| compound | symmetry | method | remark | energy of mixing from YVO4 and InVO4 in the I41/a structure [meV/atom] |
|---|---|---|---|---|
| YInV2O8 | I-4 | DFT (PBE) | doubtful: it includes the strain energy of another functional's geometry | 5.380 |